First-principles data

1. wurtzite ZnO doped with Zr (2.08% of cation sites), charge-compensated by cation vacancies (2.08% of cation sites), stress-free, one quasi-random Zn46ZrO48 cell: r2SCAN (remark: not checked against measurements) electromechanical coupling kt² 8.6 %
2. wurtzite ZnO doped with In (8.33% of cation sites), charge-compensated by cation vacancies (4.17% of cation sites), stress-free, one quasi-random Zn42In4O48 cell: LDA (remark: not checked against measurements) electromechanical coupling kt² 19.1 %
3. wurtzite Zn₀.₆₇Mg₀.₃₃O in which Na replaces 8.33% of the cations and 4.17% of the O sites are left vacant for charge compensation, stress-free, one quasi-random Zn28Mg16Na4O46 cell: r²SCAN+rVV10 (remark: not checked against measurements) electromechanical coupling kt² 17.2 %
4. w-AlN with 25% of the cation sites occupied by Mg and 25% by Hf (dopants filling adjacent c-planes in sequence), stress-free, Al24Mg12Hf12N48 cell: r2SCAN (remark: the same calculation in r2SCAN+rVV10 missed its lab check) electromechanical coupling kt² 8.3 %
5. wz-AlN alloyed with As at an anion fraction of 2.08%, stress-free, Al48N47As cell: r²SCAN+rVV10 (remark: this method missed its lab check) electromechanical coupling kt² 6.9 %
6. In/La co-substituted wurtzite AlN with cation-site fractions of 16.7% In and 16.7% La, stress-free, one quasi-random Al32In8La8N48 cell: HSE06 (remark: the same calculation in r2SCAN+rVV10 missed its lab check) electromechanical coupling kt² 4.2 %
7. Mg/Si co-substituted wurtzite GaN with cation-site fractions of 8.33% Mg and 8.33% Si, (0001) film at +2% biaxial strain, one quasi-random Ga40Mg4Si4N48 cell: LDA (remark: not checked against measurements) electromechanical coupling kt² 3.6 %
8. wurtzite ZnS alloyed with Ca at 41.7% of the cation sites, stress-free, one quasi-random Zn28Ca20S48 cell: PBEsol (remark: not checked against measurements) electromechanical coupling kt² 17.8 %